crystal  symmetry  system  method  remark  result
VW3N4  #25  point defect Bi_W (site 1 of 3), 1 of 12 replaced  r2SCAN meta-GGA  -  cell length a 2.871 angstrom; b-axis length 5.716 angstrom; lattice parameter c 4.951 angstrom; ⟨d⟩ from the doped site to its 6 NNs 2.407 angstrom; lattice volume change on a per-atom basis 3.681 %
CaTi2O4  #63  point defect Sc_Ca, 1 of 6 replaced  MS0  doubtful: it includes the strain energy of another functional's geometry  substitution energy 0.55 eV
Os4Sb4Te3S  #1  -  PET-MAD-S 1.6 (machine-learned potential)  -  Voigt–Reuss–Hill shear modulus 83.06 GPa; E_VRH 204.0 GPa; highest Γ-point phonon frequency of the simulation cell 337.1 cm-1; energy relative to the composition-weighted average of OsSbTe and OsSbS in their P21/c forms 41.67 meV atom⁻¹; ν (Hill average) 0.228; isotropic aggregate VP 4.713 km/s
Ag3Sc2AlO6  #12  -  WC  doubtful: it includes the strain energy of another functional's geometry  energy relative to the composition-weighted average of AgAlO2 and AgScO2 in their R-3m forms 24.00 meV atom⁻¹
Y5TiN6(010)  #12  d_slab = 5.0 Å  r2SCAN meta-GGA  -  mean nearest-neighbour distance 2.246 angstrom; slab thickness d between the centres of the outermost atoms 3.265 angstrom; closest atom–atom distance 2.110 angstrom
W5Mo7  #10  neutral point defect C_i, tungsten-rich, 24 atoms/cell  MACE-MPA-0 (machine-learned potential)  -  ΔEf 1.77 eV
Sn2Si3  #8  point defect As_Sn (site 1 of 4), 1 of 12 replaced  r2SCAN meta-GGA  -  density of electronic states g(E) within roughly 0.4 eV on either side of the Fermi level 0.182 states/eV per atom
MgScAu2Si2(11-20)  #187  d_slab = 4.2 Å  HSE06 hybrid DFT  doubtful: it includes the strain energy of another functional's geometry  surface formation energy 1.35 J/m²
YRu2Zn2C  #123  point defect N_C, 1 of 4 replaced  r2SCAN meta-GGA  -  substitution energy -0.40 eV
CaFe3O5  #63  -  HLE17  -  net magnetization 1.56 μ_B/atom
ZrNiGe(001)  #129  d_slab = 12.8 Å  r2SCAN+rVV10  -  calculated VBM–CBM gap 0.00 eV
InPbClI2  #63  2D sheet, 1 layer thick  HSE06 hybrid DFT  -  E_vac − E_VBM 5.94 eV
PbCd3Se2Te2(010)  #38  d_slab = 10.1 Å  HSE06 hybrid DFT  -  EA 3.37 eV
Heusler FeCo2Ge  Fm-3m  Ag substituting for Co, 1 in 16  r2SCAN meta-GGA  -  density of electronic states g(E) within roughly 0.4 eV on either side of the Fermi level 0.303 states/eV per atom; near-EF spin polarization 0.14 %; total spin moment ms of the cell 46.14 Bohr magnetons; maximum spin magnetic moment on a single atom 3.147 Bohr magnetons
Au8Ag3In2(110)  #65  d_slab = 14.0 Å  AM05  -  calculated VBM–CBM gap 0.00 eV
SrCaSn2Te4  #10  -  PET-OMAD-S (machine-learned potential)  -  mean atomic volume 32.8 Å^3/atom
BaSrAg2Sn12  I4/mmm  -  DFT (PBEsol)  -  density of electronic states g(E) within roughly 0.4 eV on either side of the Fermi level 0.426 states/eV per atom; energy relative to the composition-weighted average of BaAgSn6 and SrAgSn6 in their P4/mmm forms 0.306 meV atom⁻¹
PtCu5  #8  neutral point defect Cu_Pt, calculated in a cell of 36 atoms  HISS  -  density of electronic states g(E) within roughly 0.4 eV on either side of the Fermi level 0.234 states/eV per atom
Hf2Zr2TaS10  P-3m1  neutral H interstitial, 45-atom cell, from the pure elements  optB88-vdW  doubtful: it includes the strain energy of another functional's geometry  ΔEf 0.97 eV
Sr2SnO4  #64  -  HSE06 hybrid DFT  -  cell length a 5.715 angstrom; b-axis length 12.47 angstrom; lattice parameter c 5.816 angstrom
VWIr2  P4/mmm  neutral He interstitial, 32-atom cell  HSE06 hybrid DFT  -  density of electronic states g(E) within roughly 0.4 eV on either side of the Fermi level 0.534 states/eV per atom
Ti3Bi  #5  -  r2SCAN meta-GGA  -  cell length a 11.95 angstrom; b-axis length 10.55 angstrom; lattice parameter c 5.612 angstrom
GdPt2Si2(100)  #129  d_slab = 6.3 Å  DFT (PBEsol)  -  calculated VBM–CBM gap 0.00 eV
InSb-IV  Cmcm  Si substituting for In (site 1 of 2), 1 in 12  DFT (PBEsol)  doubtful  substitution energy 0.96 eV
BaNi3Ga2  #2  -  vdW-DF  -  density of electronic states g(E) within roughly 0.4 eV on either side of the Fermi level 0.686 states/eV per atom
NbNi2Al5(100)  #139  d_slab = 5.9 Å  HISS  -  density of electronic states g(E) within roughly 0.2 eV on either side of the Fermi level 0.244 states/eV per atom
YbZnPb  -  film, in (10-10) orientation,, thickness ~8 Å, Hg replacing the outermost Zn atoms  HSE12  -  calculated VBM–CBM gap 0.00 eV
PdAuCuSn2(11-20)  #156  d_slab = 4.4 Å  N12  -  calculated VBM–CBM gap 0.00 eV
SnCSi8  #8  -  DFT (PBEsol)  -  highest Γ-point phonon frequency of the simulation cell 711.2 cm-1; energy relative to the composition-weighted average of SnSi4 and CSi4 in their Imm2 forms 61.33 meV atom⁻¹
RuCo2Ni  #123  neutral point defect O_i, supercell size: 32 atoms, reference: pure elements  DFT (PBEsol)  -  ΔEf 0.48 eV
PbSn2Se2Te(11-20)  #156  d_slab = 6.5 Å  rev-vdW-DF2  doubtful: it includes the strain energy of another functional's geometry  surface formation energy 0.51 J/m²
SrIr4Ga2Ge4  #121  -  DFT-LDA  doubtful: the gap is so narrow that the bands may be crossed or inverted  calculated VBM–CBM gap 0.06 eV